Simulation summary

RPBE//rev-vdW-DF2 predicts that CH3CC* dissociation to CH2CC* + H* on Si-terminated PtSi(011) (cell axes ordered b < a < c) has an intrinsic activation energy of the surface step, from the adsorbed reactant of 1.41 eV.
rev-vdW-DF2 gives the reaction Co(acac)2* → Co(CH3C(O)CHC(CH2)O)(acac)* + H* on Co/Si-terminated CoSi(100) (acac: acetylacetonate) (remark: this method missed its lab check) an intrinsic activation energy of the surface step, from the adsorbed reactant of 0.61 eV and an E_TS − E(gas-phase reactant) of -2.29 eV.
rev-vdW-DF2 predicts that the reaction cyclo[CH2CH2CH2CH2CH]* → cyclo[CH2CH2CH2CHCH]* + H* on Al/Sc-terminated Al3Sc(111) (remark: this method missed its lab check) has an intrinsic activation energy of the surface step, from the adsorbed reactant of 0.64 eV.
RPBE//rev-vdW-DF2 gives the fragmentation of surface-bound MoO(OH)Cl into surface-bound MoOCl and OH on the (001) face of beta-Mo2N terminated by molybdenum and nitrogen an intrinsic activation energy of the surface step, from the adsorbed reactant of 0.53 eV.
optB88-vdW//rev-vdW-DF2 predicts that cleavage of hydrogen from surface-bound SiHCl3, with SiCl3 and H both staying adsorbed, on CoSi2(111) terminated by silicon (remark: the same calculation in rev-vdW-DF2 missed its lab check) has an intrinsic activation energy of the surface step, from the adsorbed reactant of 0.70 eV and an E_TS − E(gas-phase reactant) of 0.20 eV.
r2SCAN+rVV10//rev-vdW-DF2 gives CH2NH2* → CH2NH* + H* on the Si-terminated C54-TiSi2(111) surface (remark: the same calculation in rev-vdW-DF2 missed its lab check) an intrinsic activation energy of the surface step, from the adsorbed reactant of 1.03 eV.
rev-vdW-DF2 gives CH2COH(a) → CHCOH(a) + H(a) on the Ni(111) facet (remark: this method missed its lab check; the saddle is mainly another motion than the bond's breaking) an intrinsic activation energy of the surface step, from the adsorbed reactant of 0.22 eV.
r2SCAN+rVV10//rev-vdW-DF2 gives the reaction NHN* → N2* + H* on Rh(211) (remark: the same calculation in rev-vdW-DF2 missed its lab check; the barrier may be far too high, as the path may not begin at the reactant's lowest pose; the slab's lower magnetic state isn't used) an intrinsic activation energy of the surface step, from the adsorbed reactant of 0.97 eV.
optB88-vdW//rev-vdW-DF2 gives cleavage of bromine from surface-bound TaBr5, with TaBr4 and Br both staying adsorbed, on TaSi2(10-12) terminated by silicon (remark: the same calculation in rev-vdW-DF2 missed its lab check) an intrinsic activation energy of the surface step, from the adsorbed reactant of 0.13 eV and an E_TS − E(gas-phase reactant) of -1.86 eV.
optB88-vdW//rev-vdW-DF2 gives the reaction Ir(cyclo[CCH2CH2CHCHCH2CH2CH])(MeCp)* → Ir(MeCp)* + cyclo[CCH2CH2CHCHCH2CH2CH]* on Ir(211) (remark: the same calculation in rev-vdW-DF2 missed its lab check) an intrinsic activation energy of the surface step, from the adsorbed reactant of 0.05 eV.
r2SCAN+rVV10//rev-vdW-DF2 predicts that the surface reaction cyclo[CH(O)CH2CH2CHCHCH](ads) → cyclo[CH(O)CH2CHCHCHCH](ads) + H(ads) on Mo(110) (remark: the same calculation in rev-vdW-DF2 missed its lab check) has an intrinsic activation energy of the surface step, from the adsorbed reactant of 0.24 eV.
rev-vdW-DF2 predicts that the reaction TaNF4* → TaF4* + N* on N-terminated ε-TaN(10-11) (remark: this method missed its lab check; the saddle has no imaginary mode on a rigid slab; the barrier may be too low, as DFT didn't follow the whole path) has an intrinsic activation energy of the surface step, from the adsorbed reactant of 1.37 eV.
r2SCAN+rVV10//rev-vdW-DF2 gives the dissociation step *CH2N(CH2)CH2C(CH2)O → *CH2C(CH2)O + *CH2NCH2 on the (111) facet of Cu (remark: the same calculation in rev-vdW-DF2 missed its lab check) an intrinsic activation energy of the surface step, from the adsorbed reactant of 0.94 eV.
rev-vdW-DF2 gives cleavage of hydrogen from surface-bound CH3CH2CH2, with CH3CHCH2 and H both staying adsorbed, on Mo3Si(110) terminated by silicon (remark: this method missed its lab check) an intrinsic activation energy of the surface step, from the adsorbed reactant of 1.08 eV.
RPBE//rev-vdW-DF2 gives the reaction Al(CH3CH(CH2)CH3)(EtCp)* → Al(CH3CH(CH2)CH3)* + (EtCp)* on Al/Ni-terminated NiAl(110) an intrinsic activation energy of the surface step, from the adsorbed reactant of 0.66 eV.
rev-vdW-DF2 predicts that *Ti(NH3) → *Ti(NH2) + *H on the N/Ti-terminated TiN(100) facet (remark: this method missed its lab check; the barrier may be too low, as DFT didn't follow the whole path) has an intrinsic activation energy of the surface step, from the adsorbed reactant of 0.53 eV.
rev-vdW-DF2 gives the reaction MoF* → Mo* + F* on Si-terminated Mo5Si3(110) (remark: this method missed its lab check) an intrinsic activation energy of the surface step, from the adsorbed reactant of 1.42 eV.
rev-vdW-DF2 gives decomposition of adsorbed CCHCHCC to adsorbed CCHCHC and adsorbed atomic carbon on the Ru(0001) surface (remark: this method missed its lab check) an intrinsic activation energy of the surface step, from the adsorbed reactant of 1.10 eV.
r2SCAN+rVV10//rev-vdW-DF2 gives the reaction cyclo[CCHCHCHCH]* → CHCHCHCHC* on Ru/Si-terminated CsCl-type RuSi(110) (remark: the same calculation in rev-vdW-DF2 missed its lab check) an intrinsic activation energy of the surface step, from the adsorbed reactant of 1.36 eV.
optB88-vdW//rev-vdW-DF2 gives cleavage of hydrogen from surface-bound CH3CHCH, with CH3CHC and H both staying adsorbed, on Al3Ti(110) terminated by aluminum (remark: the same calculation in rev-vdW-DF2 missed its lab check) an intrinsic activation energy of the surface step, from the adsorbed reactant of 0.41 eV.
RPBE//rev-vdW-DF2 gives the reaction cyclo[CH2CH2CH2CH2CHCH]* → cyclo[CH2CH2CH2CHCHCH]* + H* on Al-terminated γ-TiAl(110) (remark: the reactant is unbound in this method, so this means little) an intrinsic activation energy of the surface step, from the adsorbed reactant of 1.46 eV.
RPBE//rev-vdW-DF2 predicts that the dissociation step *SiHOH → *OH + *SiH on the (110) facet of W has an intrinsic activation energy of the surface step, from the adsorbed reactant of 0.82 eV.
rev-vdW-DF2 gives cleavage of bromine from surface-bound Al(CH3)2BrCl, with Al(CH3)2Cl and Br both staying adsorbed, on Al3Ta(110) terminated by aluminum (remark: this method missed its lab check) an intrinsic activation energy of the surface step, from the adsorbed reactant of 0.56 eV.
r2SCAN+rVV10//rev-vdW-DF2 predicts that cleavage of hydrogen from surface-bound CH3CHCHC, with CH2CHCHC and H both staying adsorbed, on RuAl(100) terminated by aluminum (remark: the same calculation in rev-vdW-DF2 missed its lab check; the barrier may be too low, as DFT didn't follow the whole path) has an intrinsic activation energy of the surface step, from the adsorbed reactant of 1.40 eV.
RPBE//rev-vdW-DF2 gives cleavage of hydrogen from surface-bound CH3C(CH2)NH, with CH3C(CH2)N and H both staying adsorbed, on NiSi2(111) terminated by silicon an intrinsic activation energy of the surface step, from the adsorbed reactant of 1.45 eV.
RPBE//rev-vdW-DF2 predicts that CHCHC(ads) → CHC(ads) + CH(ads) on mixed-terminated (Hf/N) HfN(100) (remark: the program warned about an electronic state) has an intrinsic activation energy of the surface step, from the adsorbed reactant of 1.89 eV.
optB88-vdW//rev-vdW-DF2 gives the reaction W(CH2)* → W* + CH2* on Si-terminated tetragonal WSi2(112) (remark: the same calculation in rev-vdW-DF2 missed its lab check) an intrinsic activation energy of the surface step, from the adsorbed reactant of 1.34 eV.
RPBE//rev-vdW-DF2 predicts that adsorbed acetylacetonate decomposing to CH3CCHC(CH3)O* + O* on an Al/Rh-terminated RhAl(110) slab (acac: acetylacetonate) has an intrinsic activation energy of the surface step, from the adsorbed reactant of 0.47 eV.
optB88-vdW//rev-vdW-DF2 gives CHOH(ads) → CH(ads) + OH(ads) on mixed-terminated (Al/Co) CoAl(110) (remark: the same calculation in rev-vdW-DF2 missed its lab check) an intrinsic activation energy of the surface step, from the adsorbed reactant of 0.01 eV.
r2SCAN+rVV10//rev-vdW-DF2 predicts that the reaction CH3OH* → CH3O* + H* on Ni/Si-terminated NiSi(111) (remark: the same calculation in rev-vdW-DF2 missed its lab check) has an intrinsic activation energy of the surface step, from the adsorbed reactant of 0.31 eV and an E_TS − E(gas-phase reactant) of -0.73 eV.
optB88-vdW//rev-vdW-DF2 predicts that the reaction (Cp)* → cyclo[CCHCHCHCH]* + H* on Co(0001) (remark: the same calculation in rev-vdW-DF2 missed its lab check) has an intrinsic activation energy of the surface step, from the adsorbed reactant of 1.16 eV.
optB88-vdW//rev-vdW-DF2 gives Mo(CO)4(ads) → Mo(CO)3(ads) + CO(ads) on Si-terminated t-MoSi2(112) (remark: the same calculation in rev-vdW-DF2 missed its lab check) an intrinsic activation energy of the surface step, from the adsorbed reactant of 0.94 eV.